First-principles data

Q: What does PBE give for orthorhombic SrTiO3 (Amm2) (+0.8% strain applied along the [100] axis) (remark: doubtful: the cell may not be fully relaxed)?
A: The theoretical band gap is 1.91 eV.
In experiments on unstrained SrTiO3 (perovskite, Pm-3m), the band gap is 3.3 eV.